compound, system, method, remark, overall reaction energy per atom removed [eV]
fluorinated α-phase Al2O3(0001) with 15.3 F per square nanometre, "reaction Al* + 3 F* + Al(CH3)3(g) → Al vacancy + AlF2(CH3)(g) + AlF(CH3)2(g) at a top Al atom (originally bonded to 3 O and 3 F), in-plane supercell area: 1.37 nm2", r2SCAN+rVV10, this method missed its lab check on which materials etch, 4.45